Compound & Space group & Method & Remark & Net moment [μB/atom] \\
\hline
Ba$_3$Nb$_8$O$_{13}$ & Pmmm, #47 & r²SCAN+rVV10 & the magnetic order is undecided & 0.02 \\
K2Na2WO5 & C2/c & DFT (r2SCAN) & - & 0.00 \\
beta-Pb$_3$(PO$_4$)$_2$ & - & DFT (r2SCAN) & - & 0.00 \\
Ca$_2$IrIn & Fm$\bar{3}$m, #225 & DFT (PBE) & - & 0.00 \\
VSbO$_5$ & C2/c, #15 & r²SCAN+rVV10 & - & 0.00 \\
K$_2$LiYH$_6$ & Fm$\bar{3}$m, #225 & DFT (r2SCAN) & - & 0.00 \\
TbRu2P2 & I4/mmm & DFT (r2SCAN) & 4f moments left out & 0.00 \\
BaAcTe2 & R-3m & DFT (r2SCAN) & - & 0.00 \\
Nd4O4Se3 & Amm2 & DFT (r2SCAN) & 4f moments left out & 0.00 \\
ThPoO$_4$ & P4/mmm, #123 & DFT (r2SCAN) & - & 0.00 \\
ZrTa$_4$B$_{10}$ & R$\bar{3}$m, #166 & DFT (r2SCAN) & - & 0.00 \\
Ca$_4$Y$_2$Se$_7$ & P$\bar{1}$, #2 & DFT (r2SCAN) & - & 0.00 \\
orthorhombic La$_2$Ti$_2$O$_7$ & Cmc2$_1$, #36 & DFT (r2SCAN) & - & 0.00 \\
AcAlO$_3$ & Pm$\bar{3}$m, #221 & DFT (r2SCAN) & - & 0.00 \\
Gd$_2$Ni$_2$In & Cmmm, #65 & DFT (r2SCAN) & - & 0.00 \\
Li$_2$Pt & P6/mmm, #191 & DFT (PBE) & - & 0.00 \\